First-principles data

At the PBE0-D3(BJ) on r2SCAN+rVV10 geometries level, the reaction Si-Si + HF → Si-F + H-Si of one molecule with one Si-Si bond in a-SiO_x with x = 1.5 (simulation cell: Si44O66) (at one 2.33 Å bond picked for a low transition state, with the attacked Si bonded to 2 O and 2 Si, and the leaving Si to 2 O and 2 Si at angles of 101°, 111° and 122° to the bond) (remark: the glass is a bond-switching model; the highest of 2 saddles) shows a calculated gap of the cell at Γ (at the transition state) of 4.41 eV.
At the PBE0-D3(BJ) on r2SCAN+rVV10 geometries level, the reaction Si-O + NH3 → Si-NH2 + H-O of one molecule with one Si-O bond in Si36O75H6 model of amorphous SiO2 with a 1:6 OH-to-Si ratio (at one 1.64 Å bond picked for a low transition state, with the attacked Si bonded to 4 O, and the leaving O to 2 Si at an angle of 120° to the bond) (remark: the glass is a bond-switching model) shows a calculated gap of the cell at Γ (before the molecule comes) of 8.18 eV, a calculated gap of the cell at Γ (with the molecule beside it, before it reacts) of 7.51 eV, a calculated gap of the cell at Γ (at the transition state) of 6.98 eV and a calculated gap of the cell at Γ (in the product) of 7.28 eV.
According to PBE0-D3(BJ) on r2SCAN+rVV10 geometries, the reaction Si-F + HF → Si-F + HF of one molecule with one Si-F bond in 7 at.% F-doped silica glass (SiOF) modeled as Si36F8O68 (at one 1.58 Å bond picked for a low transition state, with the attacked Si bonded to F at 1.58, O at 1.60, O at 1.61 and O at 1.61 Å, and the leaving F to Si at 1.58 Å, the 2nd of 2 such) (remark: the glass is a bond-switching model) has a calculated gap of the cell at Γ (before the molecule comes) of 8.47 eV, a calculated gap of the cell at Γ (with the molecule beside it, before it reacts) of 8.43 eV, a calculated gap of the cell at Γ (at the transition state) of 8.45 eV and a calculated gap of the cell at Γ (in the product) of 8.47 eV.
According to PBE0-D3(BJ) on r2SCAN+rVV10 geometries, the reaction La-O + H2O → La-OH + H-O of one molecule with one La-O bond in LaAlO3 (amorphous) (at one 2.5 Å bond picked as typical, with the attacked La bonded to 8 O, and the leaving O to 1 Al and 3 La at angles of 92°, 98° and 104° to the bond) (remark: a learned potential made the glass; the attacked bond doesn't fully break) has a calculated gap of the cell at Γ (in the product) of 6.02 eV.
According to PBE0-D3(BJ) on r2SCAN+rVV10 geometries, the reaction Si-Si + H2O → Si-OH + H-Si of one molecule with one Si-Si bond in amorphous hydrogenated silicon-rich nitride (SiN:H) with 13 atomic percent hydrogen (simulation cell Si52N56H16) (at one 2.34 Å bond picked as typical, with the attacked Si bonded to 3 N and 1 Si, and the leaving Si to 2 N and 2 Si at angles of 98°, 118° and 121° to the bond) (remark: the glass is a bond-switching model; leaves out any barrier to the bond's final parting) has a calculated gap of the cell at Γ (at the transition state) of 3.96 eV.
At the PBE0-D3(BJ) on r2SCAN+rVV10 geometries level, the reaction Si-N + H2O → Si-OH + H-N of one molecule with one Si-N bond in Si4O5N2 (amorphous) (at one 1.73 Å bond picked as typical, with the attacked Si bonded to 2 O and 2 N, and the leaving N to 3 Si at angles of 131° and 131° to the bond) (remark: a learned potential made the glass) shows a calculated gap of the cell at Γ (before the molecule comes) of 6.07 eV and a calculated gap of the cell at Γ (with the molecule beside it, before it reacts) of 6.18 eV.
At the PBE0-D3(BJ) on r2SCAN+rVV10 geometries level, the reaction Al-N + H2 → Al-H + H-N of one molecule with one Al-N bond in AlN (amorphous) (at one 1.79 Å bond picked for a low product, with the attacked Al bonded to 4 N, and the leaving N to 3 Al at angles of 107° and 136° to the bond) (remark: a learned potential made the glass; the attacked bond doesn't fully break) shows a calculated gap of the cell at Γ (at the transition state) of 4.38 eV and a calculated gap of the cell at Γ (in the product) of 4.41 eV.
According to PBE0-D3(BJ) on r2SCAN+rVV10 geometries, the reaction Si-N + H2 → Si-H + H-N of one molecule with one Si-N bond in amorphous SiOCN with 11% H (modelled as Si40O40N18C10H14) (at one 1.73 Å bond picked as typical, with the attacked Si bonded to 2 O, 1 N and 1 C, and the leaving N to 3 Si at angles of 116° and 118° to the bond) (remark: the glass is a bond-switching model) has a calculated gap of the cell at Γ (before the molecule comes) of 6.46 eV and a calculated gap of the cell at Γ (with the molecule beside it, before it reacts) of 6.50 eV.
At the PBE0-D3(BJ) on r2SCAN+rVV10 geometries level, the reaction Si-N + H2O → Si-OH + H-N of one molecule with one Si-N bond in amorphous SiBCN with 8% H (modelled as Si28B24N54C8H10) (at one 1.84 Å bond picked for a low transition state, with the attacked Si bonded to 4 N, and the leaving N to 3 Si at angles of 108° and 129° to the bond) (remark: the glass is a bond-switching model; this glass's gap and easiest reactions may be those of defects) shows a calculated gap of the cell at Γ (before the molecule comes) of 4.30 eV, a calculated gap of the cell at Γ (with the molecule beside it, before it reacts) of 4.37 eV, a calculated gap of the cell at Γ (at the transition state) of 4.35 eV and a calculated gap of the cell at Γ (in the product) of 4.39 eV.
At the PBE0-D3(BJ) on r2SCAN+rVV10 geometries level, the reaction Si-O + HF → Si-F + H-O of one molecule with one Si-O bond in Si2N2O (amorphous) (at one 1.64 Å bond picked as typical, with the attacked Si bonded to 1 O and 3 N, and the leaving O to 2 Si at an angle of 122° to the bond) (remark: a learned potential made the glass) shows a calculated gap of the cell at Γ (before the molecule comes) of 5.91 eV and a calculated gap of the cell at Γ (with the molecule beside it, before it reacts) of 5.91 eV.
According to PBE0-D3(BJ) on r2SCAN+rVV10 geometries, the reaction C=C + HF → C(F)-CH of one molecule with one C=C bond in hydrogenated amorphous carbon (a-C:H) with 36% H (modelled as C96H54) (at one 1.34 Å bond picked as typical, with the attacked C bonded to 3 C, and the double bond's other C to 1 H and 2 C at angles of 118° and 118° to the bond) (remark: the glass is a bond-switching model) has a calculated gap of the cell at Γ (before the molecule comes) of 3.52 eV, a calculated gap of the cell at Γ (with the molecule beside it, before it reacts) of 3.38 eV, a calculated gap of the cell at Γ (at the transition state) of 3.01 eV and a calculated gap of the cell at Γ (in the product) of 3.46 eV.
At the PBE0-D3(BJ) on r2SCAN+rVV10 geometries level, the reaction Al-O + HBr → Al-Br + H-O of one molecule with one Al-O bond in Al2O3 (amorphous) (at one 1.79 Å bond picked as typical, with the attacked Al bonded to 4 O, and the leaving O to 3 Al at angles of 125° and 134° to the bond) (remark: a learned potential made the glass) shows a calculated gap of the cell at Γ (before the molecule comes) of 6.29 eV.
At the PBE0-D3(BJ) on r2SCAN+rVV10 geometries level, the reaction Si-O + H2O → Si-OH + H-O of one molecule with one Si-O bond in amorphous La2Si2O7 (at one 1.62 Å bond picked for a low product, with the attacked Si bonded to 4 O, and the leaving O to 1 Si and 2 La at angles of 100° and 145° to the bond) (remark: a learned potential made the glass) shows a calculated gap of the cell at Γ (before the molecule comes) of 6.68 eV, a calculated gap of the cell at Γ (with the molecule beside it, before it reacts) of 6.73 eV and a calculated gap of the cell at Γ (in the product) of 6.74 eV.
At the PBE0-D3(BJ) on r2SCAN+rVV10 geometries level, the reaction B-N + H2 → B-H + H-N of one molecule with one B-N bond in a-BN with sp² hybridization (at one 1.44 Å bond picked as typical, with the attacked B bonded to 3 N, and the leaving N to 3 B at angles of 110° and 119° to the bond) (remark: the glass is a bond-switching model) shows a calculated gap of the cell at Γ (before the molecule comes) of 4.03 eV, a calculated gap of the cell at Γ (with the molecule beside it, before it reacts) of 4.04 eV, a calculated gap of the cell at Γ (at the transition state) of 4.02 eV and a calculated gap of the cell at Γ (in the product) of 4.02 eV.
At the PBE0-D3(BJ) on r2SCAN+rVV10 geometries level, the reaction Al-O + H2O → Al-OH + H-O of one molecule with one Al-O bond in MgAl2O4 (amorphous) (at one 1.82 Å bond picked as typical, with the attacked Al bonded to 5 O, and the leaving O to 2 Al and 1 Mg at angles of 98° and 116° to the bond) (remark: a learned potential made the glass; the molecule falls apart with no barrier) shows a calculated gap of the cell at Γ (in the product) of 6.00 eV.
At the PBE0-D3(BJ) on r2SCAN+rVV10 geometries level, the reaction Si-CH3 + H2O → Si-OH + CH4 of one molecule with one Si-CH3 bond in low-k organosilicate glass (SiCOH) with a 1:1 CH3:Si ratio (Si22C22O33H66 supercell) (at one 1.84 Å bond picked as typical, with the attacked Si bonded to 3 O and 1 C, and the leaving C to 3 H and 1 Si at angles of 109°, 111° and 113° to the bond) (remark: the glass is a bond-switching model) shows a calculated gap of the cell at Γ (before the molecule comes) of 7.66 eV, a calculated gap of the cell at Γ (with the molecule beside it, before it reacts) of 7.62 eV, a calculated gap of the cell at Γ (at the transition state) of 7.29 eV and a calculated gap of the cell at Γ (in the product) of 7.63 eV.
According to PBE0-D3(BJ) on r2SCAN+rVV10 geometries, the reaction Si-O + HBr → Si-Br + H-O of one molecule with one Si-O bond in organosilicate glass (SiCOH) with two methyl groups to three Si (modelled as Si27C18O45H54) (at one 1.64 Å bond picked for a low product, with the attacked Si bonded to 3 O and 1 C, and the leaving O to 2 Si at an angle of 134° to the bond) (remark: the glass is a bond-switching model) has a calculated gap of the cell at Γ (before the molecule comes) of 7.88 eV, a calculated gap of the cell at Γ (with the molecule beside it, before it reacts) of 7.58 eV, a calculated gap of the cell at Γ (at the transition state) of 6.76 eV and a calculated gap of the cell at Γ (in the product) of 7.62 eV.
At the PBE0-D3(BJ) on r2SCAN+rVV10 geometries level, the reaction Mg-O + HF → Mg-F + H-O of one molecule with one Mg-O bond in MgSiO3 (amorphous) (at one 2.35 Å bond picked as typical, with the attacked Mg bonded to 6 O, and the leaving O to 1 Si and 3 Mg at angles of 79°, 113° and 126° to the bond) (remark: a learned potential made the glass) shows a calculated gap of the cell at Γ (before the molecule comes) of 6.43 eV.
According to PBE0-D3(BJ) on r2SCAN+rVV10 geometries, the reaction Zr-O + H2O → Zr-OH + H-O of one molecule with one Zr-O bond in amorphous ZrO2 (at one 1.96 Å bond picked for a low product, with the attacked Zr bonded to 6 O, and the leaving O to 2 Zr at an angle of 146° to the bond) (remark: a learned potential made the glass) has a calculated gap of the cell at Γ (before the molecule comes) of 6.01 eV and a calculated gap of the cell at Γ (with the molecule beside it, before it reacts) of 5.96 eV.
At the PBE0-D3(BJ) on r2SCAN+rVV10 geometries level, the reaction Si-Si + HF → Si-F + H-Si of one molecule with one Si-Si bond in hydrogenated amorphous silicon (a-Si:H) containing 10% hydrogen (H12Si108 supercell) (at one 2.45 Å bond picked for a low transition state, with the attacked Si bonded to 4 Si, and the leaving Si to 4 Si at angles of 102°, 114° and 118° to the bond) (remark: a learned potential made the glass; the highest of 4 saddles; a higher saddle may lie on the way) shows a calculated gap of the cell at Γ (at the transition state) of 2.17 eV.
According to PBE0-D3(BJ) on r2SCAN+rVV10 geometries, the reaction Si-CH3 + H2O → Si-OH + CH4 of one molecule with one Si-CH3 bond in Si30C10O55H30 supercell representing OSG (SiCOH) with 1 terminal methyl per 3 Si (at one 1.83 Å bond picked for a low transition state, with the attacked Si bonded to 3 O and 1 C, and the leaving C to 3 H and 1 Si at angles of 109°, 111° and 113° to the bond) (remark: the glass is a bond-switching model) has a calculated gap of the cell at Γ (before the molecule comes) of 8.08 eV, a calculated gap of the cell at Γ (with the molecule beside it, before it reacts) of 7.58 eV, a calculated gap of the cell at Γ (at the transition state) of 6.79 eV and a calculated gap of the cell at Γ (in the product) of 8.08 eV.
At the PBE0-D3(BJ) on r2SCAN+rVV10 geometries level, the reaction Si-CH3 + H2S → Si-SH + CH4 of one molecule with one Si-CH3 bond in a-SiCN:H with 39 at.% H (modeled as Si36N22C28H54) (at one 1.87 Å bond picked for a low product, with the attacked Si bonded to 2 N and 2 C, and the leaving C to 3 H and 1 Si at angles of 109°, 110° and 114° to the bond) (remark: the glass is a bond-switching model) shows a calculated gap of the cell at Γ (before the molecule comes) of 5.39 eV, a calculated gap of the cell at Γ (with the molecule beside it, before it reacts) of 5.37 eV, a calculated gap of the cell at Γ (at the transition state) of 4.80 eV and a calculated gap of the cell at Γ (in the product) of 5.37 eV.
According to PBE0-D3(BJ) on r2SCAN+rVV10 geometries, the reaction Nb-O + H2O → Nb-OH + H-O of one molecule with one Nb-O bond in Nb2O5 (amorphous) (at one 3.99 Å bond picked for a low transition state, with the attacked Nb bonded to 6 O, and the leaving O to 2 Nb at angles of 55° and 167° to the bond) (remark: a learned potential made the glass; the molecule splits at another bond first; the attacked bond doesn't fully break) has a calculated gap of the cell at Γ (in the product) of 4.89 eV.
At the PBE0-D3(BJ) on r2SCAN+rVV10 geometries level, the reaction Si-H + H2O → Si-OH + H2 of one molecule with one Si-H bond in amorphous SiN:H containing 20 at.% hydrogen (modeled as Si44N62H26) (at one 1.49 Å bond picked for a low transition state, with the attacked Si bonded to 1 H and 3 N, and the leaving H to 1 Si) (remark: the glass is a bond-switching model) shows a calculated gap of the cell at Γ (before the molecule comes) of 6.19 eV, a calculated gap of the cell at Γ (with the molecule beside it, before it reacts) of 6.12 eV, a calculated gap of the cell at Γ (at the transition state) of 6.11 eV and a calculated gap of the cell at Γ (in the product) of 6.11 eV.
At the PBE0-D3(BJ) on r2SCAN+rVV10 geometries level, the reaction Al-O + H2O → Al-OH + H-O of one molecule with one Al-O bond in HfAl2O5 (amorphous) (at one 1.73 Å bond picked for a low transition state and for a low product, with the attacked Al bonded to 4 O, and the leaving O to 3 Al at angles of 116° and 125° to the bond) (remark: a learned potential made the glass) shows a calculated gap of the cell at Γ (before the molecule comes) of 6.58 eV and a calculated gap of the cell at Γ (with the molecule beside it, before it reacts) of 6.44 eV.
According to PBE0-D3(BJ) on r2SCAN+rVV10 geometries, the reaction Si-H + NH3 → Si-NH2 + H2 of one molecule with one Si-H bond in hydrogenated a-SiC containing 42 atom % H (Si40C44H60 supercell) (at one 1.5 Å bond picked for a low transition state, with the attacked Si bonded to 1 H and 3 C, and the leaving H to 1 Si) (remark: the glass is a bond-switching model) has a calculated gap of the cell at Γ (before the molecule comes) of 4.32 eV, a calculated gap of the cell at Γ (with the molecule beside it, before it reacts) of 4.34 eV, a calculated gap of the cell at Γ (at the transition state) of 4.15 eV and a calculated gap of the cell at Γ (in the product) of 4.34 eV.
According to r2SCAN+rVV10, the reaction Hf-O + H2 → Hf-H + H-O of one molecule with one Hf-O bond in HfSiO4 (amorphous) (at one 2.1 Å bond picked for a low transition state, with the attacked Hf bonded to 5 O, and the leaving O to 3 Hf at angles of 97° and 108° to the bond) (remark: a learned potential made the glass; the attacked bond doesn't fully break) has a calculated gap of the cell at Γ (at the transition state) of 4.21 eV and a calculated gap of the cell at Γ (in the product) of 3.62 eV.
According to PBE0-D3(BJ) on r2SCAN+rVV10 geometries, the reaction Si-H + NH3 → Si-NH2 + H2 of one molecule with one Si-H bond in a-SiCN:H with 21 at.% H (modeled as Si46N32C26H28) (at one 1.49 Å bond picked for a low transition state, with the attacked Si bonded to 1 H and 3 C, and the leaving H to 1 Si) (remark: the glass is a bond-switching model; this glass's gap and easiest reactions may be those of defects) has a calculated gap of the cell at Γ (before the molecule comes) of 4.65 eV, a calculated gap of the cell at Γ (with the molecule beside it, before it reacts) of 4.65 eV and a calculated gap of the cell at Γ (in the product) of 4.65 eV.
At the PBE0-D3(BJ) on r2SCAN+rVV10 geometries level, the reaction Al-O + HF → Al-F + H-O of one molecule with one Al-O bond in Al2SiO5 (amorphous) (at one 1.8 Å bond picked as typical, with the attacked Al bonded to 4 O, and the leaving O to 3 Al at angles of 123° and 127° to the bond) (remark: a learned potential made the glass; the molecule falls apart with no barrier; the attacked bond doesn't fully break) shows a calculated gap of the cell at Γ (in the product) of 6.48 eV.
According to PBE0-D3(BJ) on r2SCAN+rVV10 geometries, the reaction P=O + H2O → P(OH)-OH of one molecule with one P=O bond in Si28B6P4O75 model of BPSG with three B and two P for every 14 Si (at one 1.45 Å bond picked for a low transition state, with the attacked P bonded to 4 O, and the double bond's O to 1 P) (remark: the glass is a bond-switching model) has a calculated gap of the cell at Γ (before the molecule comes) of 7.73 eV, a calculated gap of the cell at Γ (with the molecule beside it, before it reacts) of 7.60 eV and a calculated gap of the cell at Γ (in the product) of 7.76 eV.
According to r2SCAN+rVV10, the reaction Hf-O + CH3OH → Hf-OCH3 + H-O of one molecule with one Hf-O bond in amorphous HfO2 (at one 2.2 Å bond picked as typical, with the attacked Hf bonded to 8 O, and the leaving O to 3 Hf at angles of 103° and 144° to the bond) (remark: a learned potential made the glass; the attacked bond doesn't fully break) has a calculated gap of the cell at Γ (at the transition state) of 4.24 eV and a calculated gap of the cell at Γ (in the product) of 4.12 eV.
According to PBE0-D3(BJ) on r2SCAN+rVV10 geometries, the reaction Ti-O + H2 → Ti-H + H-O of one molecule with one Ti-O bond in TiO2 (amorphous) (at one 1.87 Å bond picked for a low transition state, with the attacked Ti bonded to 5 O, and the leaving O to 3 Ti at angles of 101° and 124° to the bond) (remark: a learned potential made the glass) has a calculated gap of the cell at Γ (before the molecule comes) of 4.96 eV and a calculated gap of the cell at Γ (with the molecule beside it, before it reacts) of 4.94 eV.